Calculated properties

Y3Mg3CuSi2 in P-62m, #189 / r2SCAN / cell volume per atom: 21.2 Å3/atom